According to r²SCAN, the (11-20) surface of KBiSTe (R3m) (6.4 Å film) has a valence band maximum below the vacuum level of 4.52 eV.
At the HSE06 level, the Mg2C3(001) surface (Pnnm) (7.4 Å thick film) shows a valence band maximum below the vacuum level of 4.12 eV.
According to r²SCAN, the In2Te3(10-11) surface (R-3c) (6.1 Å thick film) has a valence band maximum below the vacuum level of 5.46 eV.
At the r²SCAN level, the Ge6SiC(010) surface (Cm) (3.8 Å thick film) shows a valence band maximum below the vacuum level of 5.12 eV.